Simulation summary

PBEsol predicts that ordered KInAs0.75P0.25 [No. 1] has an E_f of -0.40 eV/atom. MGGAC gives AsBa2Cd2F2Sb [No. 99] an electron band mass of 0.25 m0. r2SCAN predicts that AcFeH6Li [No. 156] has a volume of 9.9 Å³/atom. r2SCAN gives Ga2Al4AsSb5 [Pmm2] a unit-cell parameter a of 4.305 Å, a cell parameter along the b axis of 12.94 Å, a lattice parameter c of 6.077 Å, a density of 4.569 g/cm^3 and a mean nearest-neighbour distance of 2.604 Å. LDA gives F6INa [No. 166] a volume of 15.4 Å³/atom. PBEsol+DMFT predicts that CoNi2Ru [No. 44] has a maximum long-time d-shell magnetic moment in the paramagnetic phase of 0.783 μ_B, a largest instantaneous d-electron local moment of 1.625 μ_B and a mass enhancement factor of 1.980. PET-OMat-S (machine-learned potential) predicts that CsTiSe2 [C2/c] (-3% biaxial strain in the (100) plane, other dimensions held) has a strain energy E_s of 7.913 meV per atom and an average in-plane stress (tensile positive) of -1.190 GPa. MACE-MPA-0 (machine-learned potential) gives CoIr4Mo3 [No. 35] a G_Hill of 134.5 GPa, a polycrystalline Young's modulus (Hill) of 347.0 GPa, a Poisson's ratio (Hill) of 0.290, a longitudinal sound speed in the polycrystalline material of 5.332 km/s, a polycrystalline transverse sound velocity of 2.901 km/s and an elastic-constant Debye temperature T_D of 395.2 K.